Simulation summary

* ScAg2 (P6/mmm), at 3 GPa: vdW-DF-cx lowest optical phonon at the zone centre (negative if imaginary) -25.87 cm⁻¹
* Mg2PbP2 (P-4m2): PBE lowest optical phonon at the zone centre (negative if imaginary) 75.20 cm⁻¹
* CaSnTi2O6 (Amm2): PBE lowest optical phonon at the zone centre (negative if imaginary) 105.2 cm⁻¹, mean electronic relative permittivity 5.439, long-wavelength refractive index (mean over directions) 2.332
* TaSiGe2 (P-4m2): PBE lowest optical phonon at the zone centre (negative if imaginary) 16.58 cm⁻¹
* GaAlBN3 (P3m1), at 7.5 GPa: PET-MAD-S 1.6 (machine-learned potential) lowest optical phonon at the zone centre (negative if imaginary) 148.3 cm⁻¹
* LuH2Cl (P6/mmm), keeping the YH2Cl lattice: PET-OMAD-S (machine-learned potential) lowest optical phonon at the zone centre (negative if imaginary) 47.98 cm⁻¹
* In2AlP2Sb (Imm2): PBEsol lowest optical phonon at the zone centre (negative if imaginary) 50.17 cm⁻¹
* Sn2Ge3SiN8 (Pm): PET-MAD-S 1.6 (machine-learned potential) lowest optical phonon at the zone centre (negative if imaginary) 70.58 cm⁻¹
* palladium dibromide (PdBr2), 2D form, keeping the NiBr2 lattice: SevenNet-0 (machine-learned potential) lowest optical phonon at the zone centre (negative if imaginary) 31.38 cm⁻¹
* epsilon-iron monosilicide (P213), uniaxially strained by +1.6% along [111], zero transverse strain: SevenNet-0 (machine-learned potential) lowest optical phonon at the zone centre (negative if imaginary) 119.5 cm⁻¹
* cubic SrTiO3 (Pm-3m), -1% uniaxial strain along [001]: PET-OMAD-S (machine-learned potential) lowest optical phonon at the zone centre (negative if imaginary) -83.12 cm⁻¹
* 2H-molybdenum ditelluride, (0001) plane strained biaxially by -2%: LDA lowest optical phonon at the zone centre (negative if imaginary) 26.53 cm⁻¹
* GaAlAsSb (R3m), -1% [0001] uniaxial strain: PET-OMat-S (machine-learned potential) lowest optical phonon at the zone centre (negative if imaginary) 55.22 cm⁻¹
* C (Fd-3m), +3% biaxial strain in the (110) plane: PET-OMat-S+D3(BJ) (machine-learned potential) lowest optical phonon at the zone centre (negative if imaginary) 1159 cm⁻¹
* YCd3 (Fm-3m), at 2 GPa: PBEsol lowest optical phonon at the zone centre (negative if imaginary) 106.1 cm⁻¹
* HfZr4N5 (I4/m): PET-OMat-S (machine-learned potential) lowest optical phonon at the zone centre (negative if imaginary) 126.8 cm⁻¹
* Al3In (Pm-3m), (111) plane strained biaxially by -1.5%: MACE-MPA-0 (machine-learned potential) lowest optical phonon at the zone centre (negative if imaginary) 99.75 cm⁻¹
* CdZn2S3 (P3m1), (0001) plane strained biaxially by -2.4%: PBE lowest optical phonon at the zone centre (negative if imaginary) 44.90 cm⁻¹, mean electronic relative permittivity 6.111, long-wavelength refractive index (mean over directions) 2.472
* CuPt-ordered GaAlAs2, uniaxially strained by +3% along [0001], zero transverse strain: GFN1-xTB (tight binding) lowest optical phonon at the zone centre (negative if imaginary) 48.85 cm⁻¹
* lead zirconium oxide (PbZrO3) (P4mm), (001) plane strained biaxially by +2%: PET-MAD-S 1.6 (machine-learned potential) lowest optical phonon at the zone centre (negative if imaginary) -76.55 cm⁻¹
* molybdenum phosphide (MoP) (P63/mmc): LDA lowest optical phonon at the zone centre (negative if imaginary) 182.7 cm⁻¹
* FeF2 (P42/mnm): PBEsol (remark: doubtful: the cells may differ in a second way, such as a distortion that only some of them made, so their differences needn't come from the stated change) lowest optical phonon at the zone centre (negative if imaginary) 42.52 cm⁻¹
* InAlAsSb (Pmm2), (001) plane strained biaxially by +0.5%: PBE lowest optical phonon at the zone centre (negative if imaginary) 58.25 cm⁻¹
* Ga2SeS, 2D form: PBEsol lowest optical phonon at the zone centre (negative if imaginary) 60.40 cm⁻¹
* GaRu2Al (Fm-3m): LDA lowest optical phonon at the zone centre (negative if imaginary) 177.5 cm⁻¹
* zirconium oxide (ZrO2) (P42/nmc): RPBE lowest optical phonon at the zone centre (negative if imaginary) 45.31 cm⁻¹
* ZrVCl6 (Fm-3m): PBE (remark: not the ground state) lowest optical phonon at the zone centre (negative if imaginary) -62.38 cm⁻¹
* HfVO4 (P-4m2): LDA+U lowest optical phonon at the zone centre (negative if imaginary) -96.32 cm⁻¹
* Ga4Al3N4As3 (Cm): MACE-MPA-0 (machine-learned potential) (remark: doubtful: it relaxed to a cell whose proportions differ from the given one's by over 8%) lowest optical phonon at the zone centre (negative if imaginary) 68.98 cm⁻¹
* ScBN2 (P4/mmm): PBEsol lowest optical phonon at the zone centre (negative if imaginary) -741.2 cm⁻¹
* Pb2Ti2P3F3 (Pmmm): SevenNet-0 (machine-learned potential) lowest optical phonon at the zone centre (negative if imaginary) 36.82 cm⁻¹
* Ga3PAs2 (Cm), +2% [010] uniaxial strain: PBE lowest optical phonon at the zone centre (negative if imaginary) 64.71 cm⁻¹